DFT results

carbon-doped oxide (SiCOH) with two CH3 for every three Si (amorphous Si₂₇C₁₈O₄₅H₅₄ model), reaction Si-O + NH3 → Si-NH2 + H-O of one molecule with one Si-O bond, averaged over 3 representative bonds by r²SCAN on r²SCAN+rVV10 geometries (remark: the same calculation in r2SCAN+rVV10 missed its lab check on reaction energies; the glass is a bond-switching model) => net reaction energy E_rxn (reference: molecule in vacuum and empty glass matrix, negative values favorable) 0.86 eV
an isolated pair of neutral Ar and Hf atoms, lowest electronic state found, relative to the separate atoms by scalar-relativistic PBE0 (remark: not checked against measurements; lacks spin-orbit coupling, which matters here) => interaction energy at a separation of 1 Å 141.2 eV, interaction energy at a separation of 1.1 Å 94.10 eV, interaction energy at a separation of 1.2 Å 63.07 eV, interaction energy at a separation of 1.3 Å 43.03 eV, interaction energy at a separation of 1.4 Å 29.66 eV, interaction energy at a separation of 1.5 Å 20.55 eV